Computed values

InAlB4N6 (P3m1) by MACE-MPA-0 (machine-learned potential) → B_0 237 GPa
Fe5Sn (P-3m1) by PBEsol → B_0 170 GPa
ScTe₂Y₂ (P4/mbm) by PBEsol → B_0 73 GPa
LaRh₄Sc₅ (P4/mmm) by PET-OMat-S (machine-learned potential) → B_0 80 GPa